Computed values

* monoclinic HfO2 (space group P21/c, monoclinic), Y–Zr complex (Y_Hf–Zr_Hf), charge -1: r2SCAN Bader charge of O (one atom 0.7 Å from the defect's centre) -1.31 e, Bader charge of O (one atom 2.4 Å from the defect's centre) -1.31 e, Bader charge of O (mean over 2 atoms 2.5 Å from the defect's centre) -1.33 e, Bader charge of Hf (one atom 2.7 Å from the defect's centre) 2.64 e, Bader charge of O (one atom 2.9 Å from the defect's centre, the lower in value of 2 sorts there) -1.36 e, Bader charge of O (one atom 2.9 Å from the defect's centre, the higher in value of 2 sorts there) -1.30 e
* monoclinic ZrO2 (space group P21/c), Ge on Zr's site next to Ta on Zr's site, charge +1: r2SCAN Bader charge of O (mean over 2 atoms 3.0 Å from the defect's centre) -1.29 e, Bader charge of Zr (one atom 3.1 Å from the defect's centre) 2.68 e, Bader charge of O (one atom 3.1 Å from the defect's centre) -1.30 e, Bader charge of O (one atom 3.2 Å from the defect's centre) -1.33 e, Bader charge of O (mean over 2 atoms 3.8 Å from the defect's centre) -1.33 e, Bader charge of Zr (one atom 4.1 Å from the defect's centre) 2.67 e